{"compound": "Ir(111) surface under thermal ALD of Ir with IrCl3, HI and H2 supplied in turn", "system": "doses: 10 Pa for 2 s then 100 Pa for 10 s then 100 Pa for 10 s, with 5 s purges", "method": "a mean-field microkinetic model on rev-vdW-DF2 (worse than guessing on published processes)", "remark": "this model missed its lab check; by-products leave only because the model's crowding weakens their binding; self-limited growth; growth may be false, as a reactant would probably just condense", "net Ir growth per cycle (100 °C) [atoms/nm²]": 0.67, "net Ir growth per cycle (200 °C) [atoms/nm²]": 3.7}